Calculated properties

| Compound | Space group | Case | Functional | Result |
|---|---|---|---|---|
| Ac3RuO6(BO3) | P63 | 99Ru Mössbauer spectrum | r2SCAN meta-GGA | Ru Mössbauer shift δ (w.r.t. Ru metal) 0.27 mm/s; signed quadrupole coupling constant (QCC) of Ru -1.16 mm/s; principal component of the electric field gradient at the ruthenium site -15.0 ×10²¹ V/m²; asymmetry parameter η of the Ru EFG tensor 0.26 |
| Li<sub>4</sub>CoGeO<sub>6</sub> | C2 | - | r2SCAN + spin-orbit coupling | magnetic anisotropy constant K 0.43 MJ/m³; anisotropy energy E<sub>ani</sub> 0.27 meV per magnetic atom; spin-only saturation magnetization μ₀M_s 0.12 T |